Calculated properties

| crystal | system | method | remark | net Ni loading per cycle at T = 100 °C [atoms/nm²] | net Si loading per cycle at T = 100 °C [atoms/nm²] | net Ni loading per cycle at T = 200 °C [atoms/nm²] | net Si loading per cycle at T = 200 °C [atoms/nm²] |
|---|---|---|---|---|---|---|---|
| thermal ALD of NiSi on Ni/Si-terminated NiSi(010) (axes b < a < c) from NiCl2, then SiH4 | doses: 10 Pa for 2 s then 100 Pa for 10 s, with 5 s purges | a mean-field microkinetic model on rev-vdW-DF2 (worse than guessing on published processes) | this model missed its lab check; growth may be false or begin too cold, as the functionals may put it too far downhill; growth from the precursor alone may be false; some by-products' volatility is assumed; saturation is unsure, as dense layers rebuild the surface; by-products leave only because the model's crowding weakens their binding; self-limited growth, off the film's composition; the amount may depend on the film's assumed reach; growth may be false, as a reactant would probably just condense | 20 | 41 | 28 | 56 |